Calculated properties

Crystal  Space group  System  Method  Remark  Result
olivine-type Mg2SiS4  Pnma  electrons  r2SCAN with spin–orbit coupling  -  thermoelectric power (TEP) at 300 K with doping of 1e+18 per cubic centimetre -413 μV/K; thermoelectric power (TEP) at 300 K with doping of 1e+19 per cubic centimetre -221 μV/K; thermoelectric power (TEP) at 300 K with doping of 1e+20 per cubic centimetre -75 μV/K; thermoelectric power (TEP) at 300 K with doping of 1e+21 per cubic centimetre -34 μV/K
Ba3Hf2TiO9  P-3m1  holes  HSE06 with spin–orbit coupling  -  thermoelectric power (TEP) at 300 K with doping of 1e+18 per cubic centimetre 739 μV/K; thermoelectric power (TEP) at 300 K with doping of 1e+19 per cubic centimetre 541 μV/K; thermoelectric power (TEP) at 300 K with doping of 1e+20 per cubic centimetre 344 μV/K; thermoelectric power (TEP) at 300 K with doping of 1e+21 per cubic centimetre 160 μV/K
Sc2TeO6  P321  electrons  r2SCAN with spin–orbit coupling  -  thermoelectric power (TEP) at 300 K with doping of 1e+18 per cubic centimetre -491 μV/K; thermoelectric power (TEP) at 300 K with doping of 1e+19 per cubic centimetre -295 μV/K; thermoelectric power (TEP) at 300 K with doping of 1e+20 per cubic centimetre -122 μV/K; thermoelectric power (TEP) at 300 K with doping of 1e+21 per cubic centimetre -35 μV/K
alpha-GeSe  Pnma  holes  r2SCAN with spin–orbit coupling  The undoped crystal's own electrons and holes change the coefficient by 10 μV/K or more up to 10¹⁸ per cm³ at 900 K, and the second set's often at heavier doping and lower temperature too. Those values hang on the gap, and on giving electrons and holes the same relaxation time. r2SCAN usually makes a gap too narrow. HSE06 gives these bands a gap of 1.34 eV  thermoelectric power (TEP) at 300 K with doping of 1e+18 per cubic centimetre 543 μV/K; thermoelectric power (TEP) at 300 K with doping of 1e+19 per cubic centimetre 347 μV/K; thermoelectric power (TEP) at 300 K with doping of 1e+20 per cubic centimetre 173 μV/K; thermoelectric power (TEP) at 300 K with doping of 1e+21 per cubic centimetre 58 μV/K
Mg<sub>2</sub>HfZrN<sub>4</sub>  P2/m  mobile electrons  r2SCAN with spin–orbit coupling  -  thermoelectric power (TEP) at 300 K with doping of 1e+18 per cubic centimetre -483 μV/K; thermoelectric power (TEP) at 300 K with doping of 1e+19 per cubic centimetre -290 μV/K; thermoelectric power (TEP) at 300 K with doping of 1e+20 per cubic centimetre -124 μV/K; thermoelectric power (TEP) at 300 K with doping of 1e+21 per cubic centimetre -32 μV/K
Ge<sub>3</sub>Si<sub>13</sub>  P1  mobile electrons  HSE06 with spin–orbit coupling  -  thermoelectric power (TEP) at 300 K with doping of 1e+18 per cubic centimetre -498 μV/K; thermoelectric power (TEP) at 300 K with doping of 1e+19 per cubic centimetre -302 μV/K; thermoelectric power (TEP) at 300 K with doping of 1e+20 per cubic centimetre -127 μV/K; thermoelectric power (TEP) at 300 K with doping of 1e+21 per cubic centimetre -41 μV/K
indium(III) selenide  P-3m1  mobile electrons  r2SCAN with spin–orbit coupling  The undoped crystal's own electrons and holes change the coefficient by 10 μV/K or more up to 10¹⁸ per cm³ at 300 K, up to 10¹⁹ at 600 K and up to 10²⁰ at 900 K, and the second set's often at heavier doping and lower temperature too. Those values hang on the gap, and on giving electrons and holes the same relaxation time. r2SCAN usually makes a gap too narrow. HSE06 gives these bands a gap of 0.60 eV  thermoelectric power (TEP) at 300 K with doping of 1e+18 per cubic centimetre -406 μV/K; thermoelectric power (TEP) at 300 K with doping of 1e+19 per cubic centimetre -231 μV/K; thermoelectric power (TEP) at 300 K with doping of 1e+20 per cubic centimetre -79 μV/K
LaMoN<sub>3</sub>  R3c  mobile electrons  HSE06 with spin–orbit coupling  -  thermoelectric power (TEP) at 300 K with doping of 1e+18 per cubic centimetre -618 μV/K; thermoelectric power (TEP) at 300 K with doping of 1e+19 per cubic centimetre -421 μV/K; thermoelectric power (TEP) at 300 K with doping of 1e+20 per cubic centimetre -231 μV/K; thermoelectric power (TEP) at 300 K with doping of 1e+21 per cubic centimetre -81 μV/K